Simulation summary

Compound & Symmetry & Case & Functional & Remark & Result \\
\hline
beta-rubidium silanide & - & neutral H-site vacancy (site 2 of 2), periodic cell with 30 atoms & r²SCAN & - & mean radial displacement of the defect's first coordination shell (positive outward) 0.401 Å; maximum host-atom displacement Δr_max 0.408 Å \\
Y2Pt4Al3Ge & P-4m2 & - & HSE06 & - & density of states within about 0.4 eV of the Fermi energy 0.340 states/eV per atom \\
ordered In₀.₅Ga₀.₅P₀.₂₅Sb₀.₇₅ & R3̄m & - & TASK & - & density of states within about 0.2 eV of the Fermi energy 0.418 states/eV per atom \\
pyrite-type palladium diselenide & - & Be on the Pd site, 1 out of 8 & r²SCAN & - & a-axis lattice constant 6.204 Å; average bond length at the dopant site (6 nearest neighbors) 2.524 Å; volume change per atom -1.544 % \\
ordered Ga₀.₈₇₅Al₀.₁₂₅P₀.₅As₀.₅ & P3m1 & - & MACE-MPA-0+D3(BJ) (machine-learned potential) & - & bulk modulus 83 GPa \\
ZrCo₄Au & F4̄3m & neutral Au-site vacancy, 24-atom supercell, elemental reference states & r2SCAN+rVV10 & - & defect formation energy 2.49 eV \\
CuAg₃Al₃ & R3 & - & PET-MAD-S 1.6 (machine-learned potential) & - & average volume per atom 15.7 Å³/atom \\
Ti₄SnTe₈ & R3̄m & Sb on the Te site (4-fold site), 1 out of 16 & PBEsol & doubtful & energy of substitution 0.71 eV \\